First-principles data

Compound & Space group & System & Theory & Density of electronic states g(E) within roughly 0.2 eV on either side of the Fermi level [states/eV per atom] \\
\hline
tetragonal PbNiCu$_2$S$_4$ & No. 82 & +1.6% uniaxial strain along [001] & revTPSS & 0.668 \\